r2SCAN meta-GGA gives Cu substituting for Si at the Σ13 (510)[001] symmetric tilt grain boundary in diamond-cubic Si (substituting on the most compressed Si site, charge 0, one solute atom per 1.51 nm²) (remark: not checked against measurements) a segregation energy from a substitutional site in bulk Si (negative if bound) of -0.49 eV.